DFT-PBEsol gives ordered Ga0.875Al0.125Sb0.25P0.125As0.625 (Pm, monoclinic) an energy of mixing from Ga7AlP3As5 and Ga7AlSb3As5 in the Pm structure of 13.06 meV/atom.